1. V3GeN in Cmcm, (110) surface, 8.6 Å film: PET-OMAD-S (machine-learned potential) surface energy σ 2.34 J/m^2
2. (11-20)-oriented AsGaIn2Sb2 surface in P3m1, film 6.6 angstroms in thickness: PET-OMat-S (machine-learned potential) surface energy σ 0.40 J/m^2
3. (001)-oriented orthorhombic cobalt monophosphide surface, film 10.9 angstroms in thickness: DFT-PBE (remark: doubtful: it includes the strain energy of another functional's geometry) surface energy σ 1.73 J/m^2
4. (100)-oriented ordered ZnS0.4Se0.4Te0.2 surface in Imm2, film 4.0 angstroms in thickness: PET-OMAD-S (machine-learned potential) surface energy σ 0.33 J/m^2
5. (110)-oriented CoFeMnPt surface in P4mm, film 4.1 angstroms in thickness: MACE-MPA-0 (machine-learned potential) surface energy σ 1.89 J/m^2
6. beta-Sn in I41/amd, (110) surface, 8.4 Å film: DFT-PBE surface energy σ 0.51 J/m^2 [observed: Sn (I41/amd): mean surface energy 0.685 J/m² (solid-vapour, at the melting point)]
7. (110)-oriented PtRh surface in P4/mmm, film 3.8 angstroms in thickness: revPBE (remark: doubtful: it includes the strain energy of another functional's geometry) surface energy σ 1.86 J/m^2
8. hafnium nitride (HfN) in P63/mmc, (10-10) surface plane, film 8.1 angstroms in thickness: DFT-PBEsol surface energy σ 2.42 J/m^2
9. (110)-oriented B2HfTa surface in P4/mmm, film 4.7 angstroms in thickness: r2SCAN+rVV10 (remark: doubtful: it includes the strain energy of another functional's geometry) surface energy σ 2.52 J/m^2
10. (001)-oriented B1 silver chloride surface, film 5.4 angstroms in thickness: DFT (LDA) (remark: doubtful: it includes the strain energy of another functional's geometry) surface energy σ 0.34 J/m^2
11. (11-20)-oriented ordered ZnSe0.5Te0.5 surface in P3m1, film 4.1 angstroms in thickness: PET-OMAD-S (machine-learned potential) surface energy σ 0.25 J/m^2
12. VMnSi4 in C2/m, (100) surface, 15.1 Å film: DFT (LDA) (remark: doubtful: it includes the strain energy of another functional's geometry) surface energy σ 2.48 J/m^2
13. (100)-oriented MoN6Ti5 surface in C2/m, film 8.9 angstroms in thickness: DFT-r2SCAN surface energy σ 2.80 J/m^2
14. (001)-oriented Al2FeMnSn2 surface in P-4m2, film 12.0 angstroms in thickness: DFT-PBE (remark: doubtful: it includes the strain energy of another functional's geometry) surface energy σ 0.86 J/m^2
15. (111)-oriented cubic cadmium fluoride surface, film 19.0 angstroms in thickness: DFT-PBEsol (remark: doubtful: it includes the strain energy of another functional's geometry) surface energy σ 0.62 J/m^2
16. (010)-oriented Cu2NiPt surface in Cm, film 4.0 angstroms in thickness: EAM (force field) surface energy σ 2.41 J/m^2